Crystal  Space group  Method  Difference between the lowest direct and fundamental band gaps (E$_{dir}$ − E$_{g}$) in DD-r2SCANH [eV]
Cd$_{4}$SiSe$_{6}$  Cc, monoclinic  DD-r2SCANH with spin-orbit coupling  0.00